Calculated properties

- Pd3HgH (palladium mercury hydride) (Pm-3m): DFT-r2SCAN ε″ (interband, 3 eV) 10, ε″ (interband, 5 eV) 4.3
- Mg-Ti-Ir compound Mg5TiIr6 (Immm): DFT-r2SCAN shear modulus of elasticity 89.2 GPa, tensile modulus 228 GPa, transverse contraction ratio 0.28, crystal density 12.5 g cm⁻³, bulk modulus −V(∂P/∂V) 171 GPa, universal anisotropy index A^U 0.25